Calculated properties

The point defect Pt_Cu (site 1 of 3) in rhombohedral Cu₉HfMg₂ (#166) (1 in 36) was studied in PBEsol, where its substitution energy equals -1.00 eV.
monoclinic Al₂As₂InN (#8) was studied in MS-B86bl, where its near-Fermi-level density of states (DOS, window half-width ≈ 0.4 eV) equals 0.068 states/eV per atom.